Computed values

amorphous InGaZnO4 (cooled at 270 K/ps), In atom (bonded to 4 O; 3.15 Å from the defect) at an O vacancy holding one H (charge -1; as H on metal; the missing O was bonded to 2 In, 1 Ga and 1 Zn; nearest metals In at 1.9 Å, Ga at 1.9 Å, Zn at 2.0 Å, In at 2.7 Å and Ga at 3.6 Å) by r2SCAN (remark: not checked against measurements; a learned potential made the glass; it may ionize in a larger cell; metals trap two of the electrons, and in HSE06 such forms are almost never as stable as charge +1; without the cell's charged background, about 0.2 eV higher per unit of positive charge; with the core hole its sign may differ) => initial-state In 1s core-level binding energy shift relative to the In average in the defect-free film 0.22 eV, In 1s BE shift (initial state only, same atom, defective minus pristine) 0.17 eV